Calculations on interstitial vanadium in zinc-blende Si0.5Ge0.5 (an ordered alloy, in the lowest form on its migration path) with DFT (PBEsol) (remark: not checked against measurements) yield a relaxation volume of the defect with charge 0 of 1.8 Å³.
With DD-r²SCAN, we obtain for the V_O-W_Hf associate in ordered Hf0.5Zr0.5O2 (Pc, #7) (an ordered alloy, in its lowest form at each charge) (remark: not checked against measurements) a charge-state +4 relaxation volume, Fermi level pinned to the valence band edge of 0.4 Å³, a relaxation volume ΔV_rel of the +4 charge state, Fermi energy at the conduction band edge of 9.0 Å³, a rate of change of the formation energy with equibiaxial tensile strain in (001), charge +4, Fermi level at the top of the valence band of -104 meV/% and a strain sensitivity of the charged-state formation energy at the VBM, q = +4, uniaxial tensile stress along [100], signed per unit tensile strain of -109 meV/%.
With DD-r²SCAN, we obtain for the La_Hf-C_O associate in ferroelectric orthorhombic HfO2 (in its lowest form at each charge) (remark: not checked against measurements) a charge-state +1 relaxation volume, Fermi level pinned to the valence band edge of 16.4 Å³, a relaxation volume ΔV_rel of the +1 charge state, Fermi energy at the conduction band edge of 18.2 Å³, a rate of change of the formation energy with equibiaxial tensile strain in (001), charge +1, Fermi level at the top of the valence band of -440 meV/% and a strain sensitivity of the charged-state formation energy at the VBM, q = +1, uniaxial tensile stress along [100], signed per unit tensile strain of -271 meV/%.
With hybrid DFT (HSE06), we obtain for a Si_i center in zinc-blende GaAs (in the lowest form on its migration path) (remark: a rival form or path lies close; the same calculation in r2SCAN missed its lab check) a relaxation volume of the defect with charge 0 of 26.5 Å³.